DFT results

Mg2Cd2HgSeTe4 in Cm by MACE-MPA-0+D3(BJ) (machine-learned potential) -> volume per atom 33.1 Å³/atom
GeSi6C in Pmm2 by GFN1-xTB (tight binding) -> DOS within ~0.4 eV of EF 0.106 states/eV per atom
CrPt6Au in P4/mmm, neutral Cr vacancy, 32-atom cell by r2SCAN+rVV10 (remark: doubtful) -> total spin magnetic moment of the cell 8.362 Bohr magnetons
Ir4Bi3AsS4 in R3 by PBEsol (remark: doubtful) -> average electronic part of the relative permittivity 21.14, directionally averaged long-wavelength refractive index 4.597
Ca3Mg4La(110) surface in P4/mmm, 8.3 Å thick layer by r2SCAN+SOC -> WF 3.18 eV
LaCuCoP2 in I-4m2 by r²SCAN (remark: doubtful: it relaxed to a cell whose proportions differ from the given one's by over 8%) -> compression modulus 110 GPa
Hf2Nb2CN3 in P4/mmm, neutral antisite niobium on the hafnium sublattice (next to 2 C and 4 N), 32-atom supercell, elemental reference states by PBEsol -> formation energy 1.11 eV
MgLa2SiO6 in R-3, copper substituting for magnesium, substitution level 1/7 by CAM-B3LYP (remark: doubtful) -> calculated max. energy gap near EF 6.407 eV
Ba3CrO5 in I4/mcm, neutral missing chromium atom, periodic cell with 36 atoms by HSE06 -> calculated energy separation between the highest filled and lowest empty states 0.759 eV, total spin magnetic moment of the cell 2 Bohr magnetons, largest local magnetic moment (spin contribution) 0.841 Bohr magnetons
ZrGa2Al3, (001) film, about 12 Å thick (on the ordered crystal's own axes), with In for the outermost Al by HSE06 -> calculated band gap 0.00 eV
Sr4S3(10-11) surface in R-3m, 10.9 Å thick layer by rev-vdW-DF2 -> DOS within ~0.2 eV of EF 0.350 states/eV per atom
Mo2CrRuN4 in P-3m1, (10-10) surface, 4.9 Å film by r²SCAN -> calculated band gap 0.00 eV
CaMg5Ag2(100) surface in Immm, 5.4 Å thick layer by HSE06 -> calculated band gap 0.00 eV
HfFeP(100) surface in Pnma, 9.3 Å thick layer by PBEsol -> E_surf 2.71 J m⁻²
Y2Ir3PdGa4 in C222 by r²SCAN -> DOS within ~0.4 eV of EF 0.513 states/eV per atom
Zr2NbPd in P4/mmm by r2SCAN+SOC (remark: doubtful: it includes the strain energy of another functional's geometry) -> formation energy from the elements -0.34 eV/atom